scheelite-type lutetium vanadate, (1 0 1) surface, 13.5 Å film
functional: r2SCAN
E_vac − E_VBM: 6.3 eV

ScGeSe3 [Cmc21, No. 36], ultrathin sheet, 2 layers
functional: LDA
calculated energy gap: 0.0 eV

NbW2Mo [F-43m, No. 216], substitutional tantalum on the tungsten site (next to 4 Mo and 4 W), 1 in 16
functional: r²SCAN+SOC
remark: doubtful
density of states within about 0.4 eV of the Fermi energy: 0.470 states/eV per atom

Sc3Ti2TaN6 [C2/m, No. 12]
functional: r2SCAN
density of states within about 0.4 eV of the Fermi energy: 0.327 states/eV per atom